B4 Hf1 Ni4 Zr1 (space group Cmmm) by OFR2 (remark: doubtful: it includes the strain energy of another functional's geometry) => ΔEf -0.7 eV/atom
In4BAs4Sb (space group R3m) by optB88-vdW (remark: doubtful: it includes the strain energy of another functional's geometry) => ΔEf 0.1 eV/atom
ScTeSe (space group Cm) by SG4 => ΔEf -1.2 eV/atom
TaV2C3 (space group P-6m2) by WC (remark: doubtful: it includes the strain energy of another functional's geometry) => ΔEf -0.2 eV/atom
At1 O2 Ta1 (space group Cmcm) by rVV10 => ΔEf -2.3 eV/atom
CuAuSn8 (space group C222) by PBEsol => ΔEf -0.1 eV/atom
K1 S8 (space group I-4m2) by HSE06 => ΔEf 0.0 eV/atom
Al1 Ga1 Sc1 (space group P6_3/mmc) by PET-OMat-S (machine-learned potential) => ΔEf -0.4 eV/atom
Al1 N1 Zr2 (space group R-3m) by HSE06 => ΔEf -1.1 eV/atom
Ca1 Ni2 P4 (space group I4/mmm) by HSE06 => ΔEf -0.7 eV/atom
CuAu-ordered AgInSe2 by r2SCAN => ΔEf -0.5 eV/atom; vs experiment: AgInSe2 (I-42d): formation enthalpy = -241.8 kJ/mol
LiBa2CuBi2 (space group P-6m2) by HSE06 (remark: doubtful: it includes the strain energy of another functional's geometry) => ΔEf -0.9 eV/atom
Al1 Ti2 (space group P6_3/mmc) by r2SCAN => ΔEf -0.4 eV/atom
Al2 Br4 Hg1 Sn1 (space group C2/m) by r2SCAN (remark: doubtful: it includes the strain energy of another functional's geometry) => ΔEf -0.5 eV/atom
Al1 As5 Ga1 In3 (space group R3m) by r2SCAN+D4 (remark: doubtful: it includes the strain energy of another functional's geometry) => ΔEf -0.4 eV/atom
SnV2O6 (space group C2/c) by PBEsol => ΔEf -2.1 eV/atom
Hf2 Ni1 V3 (space group R-3m) by PBEsol => ΔEf -0.2 eV/atom
Li1 P1 S4 Zn1 (space group I-4) by r2SCAN => ΔEf -0.8 eV/atom
Pd4Pt2Ge3 (space group Amm2) by BEEF-vdW => ΔEf -0.5 eV/atom
Ag2 Cu2 Ni1 (space group Cm) by HSE06 => ΔEf 0.2 eV/atom
Cu3 Sc3 Se8 Si1 (space group P-4) by HSE06 => ΔEf -1.0 eV/atom
Ga2 In2 S3 Se1 (space group Pm) by r2SCAN => ΔEf -0.6 eV/atom
Ta3MoV2C6 (space group P4mm) by HSE06 => ΔEf -0.5 eV/atom
As1 In1 O1 Zn1 (space group R-3m) by PBEsol => ΔEf -0.6 eV/atom